DFT results

MoSi2-type Au2Al (I4/mmm), (101) surface, 12.4 Å film
functional: r²SCAN
electronic DOS in a window of about ±0.2 eV centered on the Fermi energy: 0.238 states/eV per atom

Nb4NiInC2 (11-20) surface (P-6m2, No. 187), 4.7 Å thick film
functional: HISS
remark: doubtful
electronic DOS in a window of about ±0.2 eV centered on the Fermi energy: 0.308 states/eV per atom

ZrTiMoPd (F-43m), (110) surface, 9.1 Å film
functional: HSE
electronic DOS in a window of about ±0.2 eV centered on the Fermi energy: 0.555 states/eV per atom

MgAu2Ga (10-10) surface (P6_3/mmc, No. 194), 11.4 Å thick film
functional: DFT-LDA
electronic DOS in a window of about ±0.2 eV centered on the Fermi energy: 0.344 states/eV per atom

Zr8NO2 (10-10) surface (P-3m1, No. 164), 11.7 Å thick film
functional: r²SCAN
electronic DOS in a window of about ±0.2 eV centered on the Fermi energy: 0.871 states/eV per atom

WPt2, (010) film, about 8 Å thick
functional: HSE
electronic DOS in a window of about ±0.2 eV centered on the Fermi energy: 0.632 states/eV per atom

PdSe2, (11-20) film, about 8 Å thick, with Sn for the outermost Pd
functional: r²SCAN
electronic DOS in a window of about ±0.2 eV centered on the Fermi energy: 0.194 states/eV per atom

Si3C2Ge (Cm), (010) surface, 7.8 Å film
functional: GGA-PBEsol
electronic DOS in a window of about ±0.2 eV centered on the Fermi energy: 0.209 states/eV per atom

FeCo5Al4, (110) surface slab, approx. thickness 8 Å, Sn instead of the outermost Al
functional: HSE
electronic DOS in a window of about ±0.2 eV centered on the Fermi energy: 0.261 states/eV per atom
degree of spin polarisation around EF: -6.93 %
largest single-site spin moment (m_max): 3.259 μB

GaAl5 (10-10) surface (P-3m1, No. 164), 4.9 Å thick film
functional: HLE17
electronic DOS in a window of about ±0.2 eV centered on the Fermi energy: 0.509 states/eV per atom

ZrTe2 (001) surface (C2/m, No. 12), 14.5 Å thick film
functional: GGA-PBEsol
electronic DOS in a window of about ±0.2 eV centered on the Fermi energy: 0.391 states/eV per atom

AgCu5Zn4 (101) surface (P4/mmm, No. 123), 11.4 Å thick film
functional: r²SCAN
remark: doubtful: the k-mesh, or the interpolation on it, may be too coarse
electronic DOS in a window of about ±0.2 eV centered on the Fermi energy: 0.245 states/eV per atom

K2N2Cl, (010) film, about 8 Å thick (on the ordered crystal's own axes)
functional: MS-PBEl
electronic DOS in a window of about ±0.2 eV centered on the Fermi energy: 0.635 states/eV per atom

La3Pd6Zn2Al, (10-10) surface slab, around 10 Å in thickness, indices relative to the ordered structure's axes
functional: HSE
electronic DOS in a window of about ±0.2 eV centered on the Fermi energy: 0.432 states/eV per atom

V8Mo4Cr (C2/m), (110) surface, 7.6 Å film
functional: r²SCAN+rVV10
electronic DOS in a window of about ±0.2 eV centered on the Fermi energy: 1.120 states/eV per atom

ZrMoN (100) surface (P4/nmm, No. 129), 8.0 Å thick film
functional: GGA-PBEsol
electronic DOS in a window of about ±0.2 eV centered on the Fermi energy: 0.723 states/eV per atom

Y3PtAu2In3 (10-10) surface (P-62m, No. 189), 13.3 Å thick film
functional: vdW-DF3-opt1
remark: doubtful
electronic DOS in a window of about ±0.2 eV centered on the Fermi energy: 0.760 states/eV per atom

Sr3Co2O4Cl2, (101) surface slab, approx. thickness 8 Å, Fe instead of the outermost Co
functional: GAM
electronic DOS in a window of about ±0.2 eV centered on the Fermi energy: 0.358 states/eV per atom
degree of spin polarisation around EF: -81.91 %
largest single-site spin moment (m_max): 3.413 μB

Fe3Ga, (10-10) surface slab, thickness: approx. 13 Å
functional: HSEsol
electronic DOS in a window of about ±0.2 eV centered on the Fermi energy: 0.331 states/eV per atom
degree of spin polarisation around EF: -26.92 %
largest single-site spin moment (m_max): 3.038 μB

Au2AgAl (P4/mmm), (110) surface, 4.4 Å film
functional: r²SCAN+D3(BJ)
electronic DOS in a window of about ±0.2 eV centered on the Fermi energy: 0.474 states/eV per atom

ZrAuIn (11-20) surface (P6_3mc, No. 186), 6.9 Å thick film
functional: DFT-LDA
electronic DOS in a window of about ±0.2 eV centered on the Fermi energy: 0.981 states/eV per atom

FeNi5 (P4/mmm)
functional: r²SCAN
electronic DOS in a window of about ±0.2 eV centered on the Fermi energy: 0.948 states/eV per atom
degree of spin polarisation around EF: -72.42 %
Hill shear modulus: 100.7 GPa
Young's modulus (Voigt–Reuss–Hill average): 260.6 GPa
C11: 387.0 GPa
C12: 84.23 GPa

Ti2SbTe2 (R-3m), sheet, 1 layer
functional: DFT-LDA
electronic DOS in a window of about ±0.2 eV centered on the Fermi energy: 0.626 states/eV per atom

Sc2Cu2Sn (110) surface (Cmmm, No. 65), 11.9 Å thick film
functional: HSE
electronic DOS in a window of about ±0.2 eV centered on the Fermi energy: 0.551 states/eV per atom